DFT results

| Formula | Space group | System | Functional | Result | measured |
|---|---|---|---|---|---|
| cubic zinc fluorozirconate | - | - | r2SCAN | ρ 3.44 g/cm³; energy relative to competing phases 19 meV/atom; E_coh 5.04 eV/atom | - |
| rhombohedral RbLuSe2 | R-3m, rhombohedral | - | r²SCAN+rVV10 | ρ 5.98 g/cm³; energy relative to competing phases -189 meV/atom; E_coh 4.66 eV/atom | - |
| cubic tripotassium hexafluorogallate | Fm-3m, cubic | - | r2SCAN | ρ 3.04 g/cm³; energy relative to competing phases 24 meV/atom; E_coh 4.10 eV/atom | - |
| orthorhombic KAg2TaSe4 | Ama2, orthorhombic | - | r²SCAN+rVV10 | ρ 5.35 g/cm³; energy relative to competing phases 17 meV/atom; E_coh 4.03 eV/atom | - |
| tetragonal iron diarsenide | I4/mcm, tetragonal | without spin polarization | r2SCAN | ρ 7.96 g/cm³; E_coh 3.16 eV/atom; DOS at the Fermi level 0.607 per eV per atom | FeAs2 (loellingite, Pnnm): density = 7.4 g/cm³ |
| tetragonal FeBi2 | I4/mcm, tetragonal | without spin polarization | r2SCAN | ρ 12.19 g/cm³; E_coh 2.35 eV/atom; DOS at the Fermi level 0.914 per eV per atom | - |
| NaCl-type PaAs | - | - | r²SCAN+rVV10 | ρ 10.63 g/cm³; energy relative to competing phases -152 meV/atom; E_coh 6.15 eV/atom; DOS at the Fermi level 0.80 per eV per atom | - |
| Nb4NiSi | P4/mcc | - | r2SCAN | ρ 7.96 g/cm³; energy relative to competing phases 41 meV/atom; E_coh 6.24 eV/atom; DOS at the Fermi level 0.86 per eV per atom | - |
| cubic ZrRhSb | F-43m, cubic | - | r²SCAN+rVV10 | ρ 8.48 g/cm³; energy relative to competing phases -296 meV/atom; E_coh 6.00 eV/atom | - |
| tetragonal RbSrAs | P4/nmm, tetragonal | - | r2SCAN | ρ 3.46 g/cm³; energy relative to competing phases 13 meV/atom; E_coh 2.77 eV/atom | - |
| Na2Zn(CO3)2 | R-3m | - | r2SCAN | ρ 3.29 g/cm³; energy relative to competing phases 31 meV/atom; E_coh 4.97 eV/atom | - |
| half-Heusler LiMgSb | - | - | r2SCAN | ρ 3.48 g/cm³; energy relative to competing phases -85 meV/atom; E_coh 2.65 eV/atom | - |
| cubic Ba2ScSbO6 | Fm-3m, cubic | - | r2SCAN | ρ 6.42 g/cm³; energy relative to competing phases -126 meV/atom; E_coh 5.72 eV/atom | Ba2ScSbO6 (tetragonal): density = 6.54 g/cm³ |
| K2GeF6 | P-3m1 | - | r2SCAN | ρ 3.50 g/cm³; energy relative to competing phases -67 meV/atom; E_coh 4.21 eV/atom | density = 3.32 g/cm³ |
| tetragonal MgIr2B2 | I4/mmm, tetragonal | - | r2SCAN | ρ 12.30 g/cm³; E_coh 6.04 eV/atom; DOS at the Fermi level 0.035 per eV per atom | - |
| tetragonal lithium zinc antimonide | P4/nmm, tetragonal | - | r2SCAN | ρ 5.13 g/cm³; energy relative to competing phases 62 meV/atom; E_coh 2.26 eV/atom | LiZnSb (GaGeLi type, P63mc): density = 5.222 g/cm³ |
| Y3Al | P63/mmc | - | PBE | ρ 4.48 g/cm³; energy relative to competing phases 39 meV/atom; E_coh 4.20 eV/atom; DOS at the Fermi level 1.20 per eV per atom | - |
| orthorhombic LuPt2Si | Pnma, orthorhombic | - | r2SCAN | ρ 14.63 g/cm³; energy relative to competing phases -13 meV/atom; E_coh 6.33 eV/atom; DOS at the Fermi level 0.34 per eV per atom | - |
| hexagonal Re3Ni | P6_3/mmc, hexagonal | - | r2SCAN | ρ 18.89 g/cm³; energy relative to competing phases -102 meV/atom; E_coh 6.94 eV/atom; DOS at the Fermi level 0.34 per eV per atom | - |
| Mo3Ir | Pm-3n | - | r2SCAN | ρ 13.01 g/cm³; energy relative to competing phases 75 meV/atom; E_coh 6.10 eV/atom; DOS at the Fermi level 1.10 per eV per atom | - |
| hexagonal zirconium thallium carbide | P6_3/mmc, hexagonal | - | r2SCAN | ρ 8.93 g/cm³; energy relative to competing phases -63 meV/atom; E_coh 6.02 eV/atom; DOS at the Fermi level 0.28 per eV per atom | density = 9.17 g/cm³ (M2AX (211 MAX phase), theoretical density from lattice parameters) |
| trigonal Li3LaAs2 | P-3m1, trigonal | - | r2SCAN | ρ 4.45 g/cm³; energy relative to competing phases -19 meV/atom; E_coh 3.58 eV/atom | - |
| hexagonal TaBeB | P-6m2, hexagonal | - | r2SCAN | ρ 11.26 g/cm³; energy relative to competing phases -82 meV/atom; E_coh 6.71 eV/atom; DOS at the Fermi level 0.06 per eV per atom | - |
| Nb4FeSi | P4/mcc | - | PBE | ρ 7.80 g/cm³; energy relative to competing phases 41 meV/atom; E_coh 6.55 eV/atom; DOS at the Fermi level 1.08 per eV per atom | - |